Computed values

## the gas-phase dissociative ionization e⁻ + HfCl4(NH3) → HfCl4 + NH3⁺ + 2 e⁻
r²SCAN-D4//ωB97X-D3(BJ) results
remark: not checked against measurements
thermodynamic threshold (T = 0 K): 10.87 eV